Computed values

η-AuSn4 (space group Ccce) by r2SCAN → maximum phonon frequency 137 cm^-1, mean phonon frequency 83 cm^-1, Debye temp. (from avg. phonon frequency) 158 K, maximum phonon gap 0 cm^-1, phonon zero-point energy E_ZP 15.4 meV atom⁻¹, heat capacity per unit mass at constant volume and 298 K 0.183 J/g·K
monoclinic AgRuS₂O₈ (space group No. 12) by r2SCAN → phonon free energy at 50 K 88 meV atom⁻¹, phonon free energy at 100 K 86 meV atom⁻¹, phonon free energy at 200 K 76 meV atom⁻¹, phonon free energy at 298 K 59 meV atom⁻¹, phonon free energy at 600 K -24 meV atom⁻¹, phonon free energy at 1000 K -185 meV atom⁻¹